Computed values

[r2SCAN+rVV10] GeSe2 in non-crystalline form, reaction Ge-Se + H2S → Ge-SH + H-Se of one molecule with one Ge-Se bond, at one 2.36 Å bond picked as typical, with the attacked Ge bonded to 4 Se, and the leaving Se to 2 Ge at an angle of 102° to the bond (remark: a learned potential made the glass): calculated electronic gap of the cell at k = 0 before the gas molecule enters = 1.29 eV, calculated Γ-point electronic gap of the cell in the initial state (molecule in place, not yet reacted) = 1.25 eV, calculated Eg(Γ) at the transition state = 1.29 eV, calculated Γ-point band gap of the product supercell = 1.34 eV
[PBE0-D3(BJ) on r2SCAN+rVV10 geometries] amorphous silicon oxycarbide with 9% C and no H (modelled as Si42C10O64), reaction Si-C + HBr → Si-Br + H-C of one molecule with one Si-C bond, at one 1.97 Å bond picked for a low product, with the attacked Si bonded to 3 O and 1 C, and the leaving C to 4 Si at angles of 100°, 110° and 111° to the bond (remark: the glass is a bond-switching model; the highest of 2 saddles; a higher saddle may lie on the way): calculated Eg(Γ) at the transition state = 5.53 eV
[r2SCAN+rVV10] amorphous Zr2Al2O7, reaction Zr-O + HBr → Zr-Br + H-O of one molecule with one Zr-O bond, at one 2.17 Å bond picked for a low transition state and for a low product, with the attacked Zr bonded to 7 O, and the leaving O to 1 Al and 2 Zr at angles of 99° and 138° to the bond (remark: a learned potential made the glass): calculated electronic gap of the cell at k = 0 before the gas molecule enters = 3.92 eV
[PBE0-D3(BJ) on r2SCAN+rVV10 geometries] sp²-bonded a-BN, reaction B-N + HCl → B-Cl + H-N of one molecule with one B-N bond, at one 1.51 Å bond picked for a low product, with the attacked B bonded to 3 N, and the leaving N to 3 B at angles of 105° and 135° to the bond (remark: the glass is a bond-switching model): calculated electronic gap of the cell at k = 0 before the gas molecule enters = 4.25 eV
[PBE0-D3(BJ) on r2SCAN+rVV10 geometries] amorphous Al3O3N, reaction Al-O + NH3 → Al-NH2 + H-O of one molecule with one Al-O bond, at one 1.98 Å bond picked for a low transition state, with the attacked Al bonded to 4 O and 1 N, and the leaving O to 3 Al at angles of 89° and 138° to the bond (remark: a learned potential made the glass; the attacked bond doesn't fully break): calculated Γ-point band gap of the product supercell = 5.64 eV
[PBE0-D3(BJ) on r2SCAN+rVV10 geometries] InGaZnO4 in non-crystalline form, reaction In-O + HF → In-F + H-O of one molecule with one In-O bond, at one 2.1 Å bond picked for a low product, with the attacked In bonded to 5 O, and the leaving O to 2 In and 2 Zn at angles of 101°, 119° and 128° to the bond (remark: a learned potential made the glass; the molecule falls apart with no barrier; the attacked bond doesn't fully break): calculated Γ-point band gap of the product supercell = 3.33 eV
[PBE0-D3(BJ) on r2SCAN+rVV10 geometries] Ga2O3 in non-crystalline form, reaction Ga-O + HF → Ga-F + H-O of one molecule with one Ga-O bond, at one 1.84 Å bond picked for a low transition state, with the attacked Ga bonded to 4 O, and the leaving O to 3 Ga at angles of 94° and 118° to the bond (remark: a learned potential made the glass): calculated electronic gap of the cell at k = 0 before the gas molecule enters = 4.58 eV, calculated Γ-point electronic gap of the cell in the initial state (molecule in place, not yet reacted) = 4.60 eV
[PBE0-D3(BJ) on r2SCAN+rVV10 geometries] GeO2 in non-crystalline form, reaction Ge-O + HBr → Ge-Br + H-O of one molecule with one Ge-O bond, at one 1.76 Å bond picked as typical, with the attacked Ge bonded to 4 O, and the leaving O to 2 Ge at an angle of 116° to the bond (remark: a learned potential made the glass; the highest of 2 saddles; the attacked bond doesn't fully break): calculated Eg(Γ) at the transition state = 4.06 eV
[PBE0-D3(BJ) on r2SCAN+rVV10 geometries] GeS2 in non-crystalline form, reaction Ge-S + HCl → Ge-Cl + H-S of one molecule with one Ge-S bond, at one 2.15 Å bond picked for a low transition state, with the attacked Ge bonded to 3 S, and the leaving S to 2 Ge at an angle of 105° to the bond (remark: a learned potential made the glass; the molecule splits at another bond first): calculated Γ-point band gap of the product supercell = 3.57 eV